First-principles data

When a two-atom system of uncharged Kr and Ru in free space (lowest state found, referenced to the free atoms) is calculated with scalar-relativistic r2SCAN (remark: not checked against measurements), the energy relative to the separated atoms at R = 0.8 Å is 477.9 eV, the energy relative to the separated atoms at R = 0.9 Å is 301.3 eV, the energy relative to the separated atoms at R = 1 Å is 190.0 eV, the energy relative to the separated atoms at R = 1.1 Å is 120.6 eV, the energy relative to the separated atoms at R = 1.2 Å is 77.26 eV and the energy relative to the separated atoms at R = 1.3 Å is 50.24 eV.
When an isolated pair of neutral Ca and V atoms (lowest electronic state found, relative to the separate atoms) is calculated with scalar-relativistic r2SCAN (remark: not checked against measurements), the energy relative to the separated atoms at R = 0.2 Å is 8818.8 eV, the energy relative to the separated atoms at R = 0.25 Å is 5545.6 eV, the energy relative to the separated atoms at R = 0.3 Å is 3635.0 eV, the energy relative to the separated atoms at R = 0.35 Å is 2461.3 eV, the energy relative to the separated atoms at R = 0.4 Å is 1714.7 eV and the energy relative to the separated atoms at R = 0.45 Å is 1234.4 eV.